Calculated properties

* NiTiGe2 (P4/nmm): r²SCAN plasma frequency 3.81 eV, rms Fermi velocity 3.54 ×10⁵ m/s, resistivity times mean free path 13.2 ×10⁻¹⁶ Ω m², lowest plasma frequency 3.28 eV, highest plasma frequency 4.05 eV, resistivity times mean free path along best axis 11.6 ×10⁻¹⁶ Ω m²
* Zn2CuY8 (C2/m): r²SCAN plasma frequency 1.78 eV, rms Fermi velocity 2.32 ×10⁵ m/s, resistivity times mean free path 38.3 ×10⁻¹⁶ Ω m², lowest plasma frequency 1.22 eV, highest plasma frequency 2.13 eV, resistivity times mean free path along best axis 27.9 ×10⁻¹⁶ Ω m²
* Y4Mg3Ni2 (P2/m): r²SCAN plasma frequency 2.83 eV, rms Fermi velocity 3.22 ×10⁵ m/s, resistivity times mean free path 21.6 ×10⁻¹⁶ Ω m², lowest plasma frequency 1.85 eV, highest plasma frequency 3.27 eV, resistivity times mean free path along best axis 16.8 ×10⁻¹⁶ Ω m²
* La4GeBiS2 (P2/m): r2SCAN+rVV10 plasma frequency 3.05 eV, rms Fermi velocity 5.82 ×10⁵ m/s, resistivity times mean free path 31.0 ×10⁻¹⁶ Ω m², lowest plasma frequency 2.90 eV, highest plasma frequency 3.15 eV, resistivity times mean free path along best axis 29.3 ×10⁻¹⁶ Ω m²
* Al2V8Nb (C2/m): r²SCAN plasma frequency 1.82 eV, rms Fermi velocity 1.47 ×10⁵ m/s, resistivity times mean free path 24.0 ×10⁻¹⁶ Ω m², lowest plasma frequency 1.59 eV, highest plasma frequency 2.10 eV, resistivity times mean free path along best axis 19.8 ×10⁻¹⁶ Ω m²
* CuSc5Se4 (I4/m): r²SCAN plasma frequency 1.95 eV, rms Fermi velocity 3.09 ×10⁵ m/s, resistivity times mean free path 42.4 ×10⁻¹⁶ Ω m², lowest plasma frequency 1.61 eV, highest plasma frequency 2.10 eV, resistivity times mean free path along best axis 37.8 ×10⁻¹⁶ Ω m²
* Pd2Ca4N (I4/mmm): r²SCAN plasma frequency 2.98 eV, rms Fermi velocity 4.09 ×10⁵ m/s, resistivity times mean free path 26.7 ×10⁻¹⁶ Ω m², lowest plasma frequency 2.21 eV, highest plasma frequency 3.29 eV, resistivity times mean free path along best axis 22.5 ×10⁻¹⁶ Ω m²
* ZrPu2Rb3Se6 (C2/m): r2SCAN+rVV10 plasma frequency 0.58 eV, rms Fermi velocity 0.97 ×10⁵ m/s, resistivity times mean free path 166 ×10⁻¹⁶ Ω m², lowest plasma frequency 0.32 eV, highest plasma frequency 0.71 eV, resistivity times mean free path along best axis 102 ×10⁻¹⁶ Ω m²
* Al7Ag2Gd3 (R-3m): r²SCAN plasma frequency 3.67 eV, rms Fermi velocity 5.52 ×10⁵ m/s, resistivity times mean free path 21.8 ×10⁻¹⁶ Ω m², lowest plasma frequency 3.22 eV, highest plasma frequency 3.88 eV, resistivity times mean free path along best axis 19.3 ×10⁻¹⁶ Ω m²
* Ga2Co3Gd (P6/mmm): r²SCAN plasma frequency 3.36 eV, rms Fermi velocity 3.16 ×10⁵ m/s, resistivity times mean free path 17.2 ×10⁻¹⁶ Ω m², lowest plasma frequency 2.26 eV, highest plasma frequency 4.87 eV, resistivity times mean free path along best axis 9.25 ×10⁻¹⁶ Ω m²
* Al3Fe4V2 (P-3m1): r²SCAN plasma frequency 2.31 eV, rms Fermi velocity 2.31 ×10⁵ m/s, resistivity times mean free path 24.0 ×10⁻¹⁶ Ω m², lowest plasma frequency 2.22 eV, highest plasma frequency 2.47 eV, resistivity times mean free path along best axis 20.7 ×10⁻¹⁶ Ω m²
* ScNiRhIr (Pmmm): r²SCAN plasma frequency 5.64 eV, rms Fermi velocity 4.37 ×10⁵ m/s, resistivity times mean free path 7.16 ×10⁻¹⁶ Ω m², lowest plasma frequency 5.22 eV, highest plasma frequency 6.05 eV, resistivity times mean free path along best axis 6.20 ×10⁻¹⁶ Ω m²
* SnInSr2 (P2_1/m): r²SCAN plasma frequency 2.07 eV, rms Fermi velocity 3.64 ×10⁵ m/s, resistivity times mean free path 44.6 ×10⁻¹⁶ Ω m², lowest plasma frequency 1.06 eV, highest plasma frequency 2.82 eV, resistivity times mean free path along best axis 26.3 ×10⁻¹⁶ Ω m²
* W2CaSi2C (P4/mmm): r²SCAN plasma frequency 3.83 eV, rms Fermi velocity 4.57 ×10⁵ m/s, resistivity times mean free path 16.6 ×10⁻¹⁶ Ω m², lowest plasma frequency 2.71 eV, highest plasma frequency 4.28 eV, resistivity times mean free path along best axis 13.5 ×10⁻¹⁶ Ω m²
* Co7Fe (P4/mmm): r²SCAN plasma frequency 7.31 eV, rms Fermi velocity 5.71 ×10⁵ m/s, resistivity times mean free path 6.63 ×10⁻¹⁶ Ω m², spin polarisation of current 49 %
* RhNb (Pmma): r²SCAN plasma frequency 6.11 eV, rms Fermi velocity 4.90 ×10⁵ m/s, resistivity times mean free path 7.18 ×10⁻¹⁶ Ω m², lowest plasma frequency 5.41 eV, highest plasma frequency 6.55 eV, resistivity times mean free path along best axis 6.42 ×10⁻¹⁶ Ω m²
* Y2Hf3Zn2 (R3m): r²SCAN plasma frequency 1.90 eV, rms Fermi velocity 2.43 ×10⁵ m/s, resistivity times mean free path 35.5 ×10⁻¹⁶ Ω m², lowest plasma frequency 1.50 eV, highest plasma frequency 2.07 eV, resistivity times mean free path along best axis 30.6 ×10⁻¹⁶ Ω m²
* CuPtNbMg (F-43m): r²SCAN plasma frequency 1.43 eV, rms Fermi velocity 2.31 ×10⁵ m/s, resistivity times mean free path 70.1 ×10⁻¹⁶ Ω m²
* SrBa2SbN (P4/mmm): r2SCAN+rVV10 plasma frequency 0.37 eV, rms Fermi velocity 2.07 ×10⁵ m/s, resistivity times mean free path 813 ×10⁻¹⁶ Ω m², lowest plasma frequency 0.37 eV, highest plasma frequency 0.38 eV, resistivity times mean free path along best axis 777 ×10⁻¹⁶ Ω m²
* Pt4PdMnAs (P4/mmm): r²SCAN plasma frequency 5.16 eV, rms Fermi velocity 7.34 ×10⁵ m/s, resistivity times mean free path 14.4 ×10⁻¹⁶ Ω m², lowest plasma frequency 5.08 eV, highest plasma frequency 5.31 eV, resistivity times mean free path along best axis 14.3 ×10⁻¹⁶ Ω m²
* Cr3NaCs4Br12 (Im-3m): r2SCAN+U+rVV10 plasma frequency 1.18 eV, rms Fermi velocity 4.44 ×10⁵ m/s, resistivity times mean free path 164 ×10⁻¹⁶ Ω m², spin polarisation of current 100 %
* LaMgCu2Al (I-4m2): r²SCAN plasma frequency 4.95 eV, rms Fermi velocity 4.54 ×10⁵ m/s, resistivity times mean free path 9.96 ×10⁻¹⁶ Ω m², lowest plasma frequency 4.26 eV, highest plasma frequency 5.26 eV, resistivity times mean free path along best axis 8.65 ×10⁻¹⁶ Ω m²
* RhNi14Ge (Amm2): r²SCAN plasma frequency 3.97 eV, rms Fermi velocity 2.48 ×10⁵ m/s, resistivity times mean free path 10.1 ×10⁻¹⁶ Ω m², lowest plasma frequency 3.76 eV, highest plasma frequency 4.27 eV, resistivity times mean free path along best axis 9.09 ×10⁻¹⁶ Ω m²
* Y4ScS7 (Cm): r²SCAN plasma frequency 2.07 eV, rms Fermi velocity 5.57 ×10⁵ m/s, resistivity times mean free path 64.7 ×10⁻¹⁶ Ω m², lowest plasma frequency 0.80 eV, highest plasma frequency 3.17 eV, resistivity times mean free path along best axis 28.5 ×10⁻¹⁶ Ω m²